DFT results

When TiPd5Si (space group P4/mmm) is calculated with PET-OMat-S (machine-learned potential), the elastic stiffness constant C44 is 80.50 GPa, the Poisson's ratio (Voigt–Reuss–Hill average) is 0.315, the polycrystalline longitudinal elastic wave velocity vl is 5.312 km/s, the aggregate shear-wave velocity VS is 2.760 km/s and the elastic Debye temperature θD is 370.8 K.